Calculated properties

InOPr<sub>3</sub>(110) surface in Pm-3m, #221, terminated by half a layer of Pr over PrInO by r2SCAN → outer atoms move out from slab middle (Pr) -0.13 Å
Cu<sub>2</sub>HgS<sub>4</sub>Sn(001) surface in I-42m, #121, terminated by half a layer of Cu over 2 S by r2SCAN → outer atoms move out from slab middle (Cu) -1.07 Å
LaRhSn<sub>2</sub>(131) surface in Cmcm, #63, terminated by Rh over Sn by r2SCAN → outer atoms move out from slab middle (Rh) -0.84 Å
chalcopyrite AgGaSe2 in I-42d, (102) surface, ending in Se over Ag2Ga2Se2 by r2SCAN+rVV10 → outer atoms move out from slab middle (Se) 0.42 Å